Calculated properties

Q: What does DFT (r2SCAN) give for a neutral Pd vacancy in sudburyite (PdSb) (space group P63/mmc) (32-atom cell)?
A: The electronic DOS in a window of about ±0.4 eV centered on the Fermi energy is 0.428 states/eV per atom.

Q: What does DFT (PBEsol) give for a neutral vacancy on the nitrogen sublattice (VN) (site 1 of 2) in β-Ge₃N₄ (space group P6₃/m) (28-atom supercell) (remark: doubtful: the moment doesn't fit the electron count, so bands are partly filled on this k-mesh)?
A: The total magnetization of the cell is 0.519 μ_B and the highest spin moment of any atom is 0.063 μ_B.